DFT results

GeMn2Si [P21, No. 4] / DFT-PBE / shortest distance from Mn to its first shell of neighbours: 2.297 Å / longest distance from Mn to its first shell of neighbours: 2.873 Å
Cu2ZnTiS4 [I-42m] / PET-MAD-S 1.6 (machine-learned potential) / elastic constant C44: 27.80 GPa
AuIn2Sb2 [P-3m1], at 2 GPa / DFT-PBEsol (remark: doubtful: the cells may differ in a second way, such as a distortion that only some of them made, so their differences needn't come from the stated change) / density of states within about 0.2 eV of the Fermi level: 0.513 states/eV per atom
MgO3Zn2 [Cm, No. 8] / PBEsol+D3 (remark: doubtful: it includes the strain energy of another functional's geometry) / energy of formation: -1.87 eV/atom
AgAl2Co [P4/mmm, No. 123], -2.4% biaxial strain in the (001) plane / DFT (LDA) / computed band gap: 0.00 eV
MnO2 [P42nm, No. 102], -3% biaxial strain in the (001) plane, other dimensions held / SevenNet-l3i5 (machine-learned potential) / energy relative to the unstrained cell: 23.80 meV/atom / mean in-plane stress, positive in tension: -14.87 GPa
Mg2O8Ti3 [P63mc, No. 186], +0.75% uniaxial strain along [0001] / DFT-PBEsol / energy relative to the unstrained cell: 0.247 meV/atom / uniaxial stress, positive in tension: 1.048 GPa
GeSi2N4 [P21/m], +1% uniaxial strain along [001], other dimensions held / DFT-PBE / hole mass (harmonic mean over directions): 1.196 m_e / energy relative to the unstrained cell: 1.205 meV/atom / uniaxial stress, positive in tension: 3.644 GPa